First-principles data

Compound & System & Theory & Remark & Share of the conduction band edge on Br [%] & Spin splitting of the conduction band edge (minority minus majority) [eV] \\
\hline
Br-substituted 2H-MoS$_{2}$ (P63/mmc, 1.56% of S replaced, N_Br = 5.8×10²⁰ cm⁻³) & 3D bulk layered phase, charge-neutral ordered dopants, undoped r2SCAN+rVV10 cell, dopant site with only a mirror plane (m), no spin-orbit & r2SCAN on r2SCAN+rVV10 geometries & not checked against measurements; another form is close in energy, and other methods may prefer it & 2.0 & -0.015 \\